First-principles data

NaLiNb₂O₆ in R3, #146 | PBE | hole effective mass (harmonic mean over directions): 2.931 mₑ
beta-quartz SiO₂, -2.4% biaxial strain in the (0001) plane | PBE+D3 (remark: doubtful) | hole effective mass (harmonic mean over directions): 2.107 mₑ
WMo₃Te₈ in Imm2, #44, -1.5% biaxial strain in the (010) plane, other dimensions held | LDA | hole effective mass (harmonic mean over directions): 0.656 mₑ
CdSn₃O₄ in P4mm, #99, on the lattice of MgSn3O4 | optB88-vdW | hole effective mass (harmonic mean over directions): 0.896 mₑ
Hg₃Bi₂S₂Cl₈ in C2/m, #12 | PBE+D3 (remark: doubtful) | hole effective mass (harmonic mean over directions): 3.895 mₑ
K3Sb2Cl9 in P321 | PBEsol | hole effective mass (harmonic mean over directions): 0.787 mₑ
V₂O₅ in P-1, #2, +1% biaxial strain in the (100) plane | PBE+D3(BJ) (remark: doubtful) | hole effective mass (harmonic mean over directions): 2.264 mₑ
Cd₃HgZn₂S₆ in Cm, #8, +2.4% uniaxial strain along [100], other dimensions held | RPBE | hole effective mass (harmonic mean over directions): 0.391 mₑ